Computed values

TiPtSe2Te2 (#156)
functional: r2SCAN+D3(BJ)
atomic volume: 25 Å3/atom

FeCoSe (#164)
functional: DFT (LDA)
D(E) averaged from about 0.2 eV below to about 0.2 eV above EF: 0.794 states/eV per atom
electron spin polarization in an energy window around EF: -20.52 %
maximum atom-resolved spin moment: 2.130 μB

RhNiAgAl3 (Amm2)
functional: DFT-r2SCAN
atomic volume: 14 Å3/atom

ZnSc2GeO6 (#123)
functional: LAK
D(E) averaged from about 0.2 eV below to about 0.2 eV above EF: 0.144 states/eV per atom

C10H10CuN2S8 (#2)
functional: optB88-vdW
D(E) averaged from about 0.4 eV below to about 0.4 eV above EF: 0.168 states/eV per atom

Tl2TeO2F4 (I4/m)
functional: DFT-r2SCAN
CBM effective mass: 0.90 m_0

zinc antimonate (#12), under an applied pressure of 10 GPa
functional: DFT-HSE06
distance from zinc to the furthest atom in its first coordination sphere: 1.940 Å
volume change: -7.349 %

Ni7Si (#225), -1.2% [111] uniaxial strain
functional: DFT-r2SCAN
magnetization M: 0.4 μ_B/atom

GePbC (#109)
functional: DFT-r2SCAN
E_f: 0.9 eV per atom

C8H4N2S2 (P21/c), at 3 GPa
functional: rVV10
CBM effective mass: 3.69 m_0

MnFe2PtNi2 (#10)
functional: GAM
remark: doubtful: it includes the strain energy of another functional's geometry
E_f: -0.1 eV per atom

Hf3Ti2Se9Te (P3m1)
functional: r2SCAN+D3(BJ)
remark: doubtful: the average over energy may be far from the value at the Fermi level itself, and can even change the other way
D(E) averaged from about 0.4 eV below to about 0.4 eV above EF: 0.206 states/eV per atom

strontium molybdenum trioxide (#74), (001)-plane biaxial strain: +1.6%, cell clamped out of plane
functional: PBEsol+DMFT
largest paramagnetic-state d-shell local moment at long times: 0.465 μB
maximum instantaneous local moment of a d shell: 1.775 μB
quasiparticle mass renormalisation: 1.506

Cd5HgS3TeSe2 (#8)
functional: B1WC
calculated Eg^dir: 1.014 eV

Li2SrGeSe4 (#121), under an applied pressure of 1 GPa
functional: DFT-HSE06
volume change: -2.610 %

CaIn2BaCl6 (R3)
functional: AM05
calculated Eg^dir: 3.848 eV

AuCoCl3 (#36)
functional: r2SCAN+D3(BJ)
volumetric mass density: 5.286 g/cc
average nearest-neighbour interatomic distance: 2.279 Å
a: 3.616 Å
cell length b: 20.64 Å
c: 6.098 Å
⟨d⟩ from the Au site to its 5 NNs: 2.792 Å

lutetium sesquisulfide (#166)
functional: PBE0
strong-absorption edge at α = 10 × 10⁴ cm⁻¹: 4.457 eV
reflectivity at 589 nm: 16.11 %
n(589 nm): 2.341
extinction coefficient at 589 nm: 0.000
n(193 nm): 2.929
extinction coefficient at 193 nm: 1.667

Mg2AgGaTe3Se (#8)
functional: DFT-r2SCAN
⟨d⟩ from the Te site to its 4 NNs: 2.751 Å

MnFe4Pt2Ni (#6)
functional: DFT-r2SCAN
calculated band-gap energy: 0.0 eV

HfSn4S4Se6 (#156), (0001)-plane biaxial strain: +2%, cell clamped out of plane
functional: GW (G0W0 from PBE)
strong-absorption edge at α = 10 × 10⁴ cm⁻¹: 2.346 eV
reflectivity at 589 nm: 29.75 %
n(589 nm): 3.381
extinction coefficient at 589 nm: 0.237
n(193 nm): 2.434
extinction coefficient at 193 nm: 2.296

BaSeP2O8 (#12), -4.5% biaxial strain parallel to (001)
functional: BEEF-vdW
atomic volume: 14 Å3/atom

ordered Hf3Ge0.5Si0.5 (#200)
functional: DFT-HSE06
E_f: -0.2 eV per atom

B19 MoPt
functional: DFT-r2SCAN
E_f: -0.3 eV per atom